Calculated properties

Formula & Case & Theory & Result \\
\hline
exit-channel complex of the gas-phase MoH3Cl2 + AlH3 → MoH4Cl + AlH2Cl ligand exchange & doublet & ωB97X-D3(BJ) & H–Al Mayer BO (additional inter-reactant bond) 0.36; net Hirshfeld charge on the first reactant moiety -0.13 e; net spin population on the first reactant fragment 0.97 \\
precursor complex in the gas-phase ligand metathesis of HfH3F with AlH3 giving HfH4 and AlH2F & singlet & ωB97X-D3(BJ) & H–Al Mayer BO (additional inter-reactant bond) 0.62; net Hirshfeld charge on the first reactant moiety -0.10 e \\